Formula; Space group; Functional; Result
ordered Hf0.5Ti2.5Ge2; P4/m; r2SCAN; "density ρ 7.147 g/cm³; average nearest-neighbour interatomic distance 2.607 Å; a-axis lattice constant 6.884 Å; length of lattice vector c 3.473 Å; mean distance d_avg of the 9 nearest atoms from the Ge site 2.668 Å"
BaCaV2O7; C2; r2SCAN; "Hill shear modulus 23.88 GPa; polycrystalline Young's modulus (Hill) 63.91 GPa; Poisson's ratio from the Hill-averaged bulk and shear moduli 0.338; speed of sound (longitudinal, polycrystalline) 5.184 km/s; aggregate shear-wave velocity VS 2.562 km/s"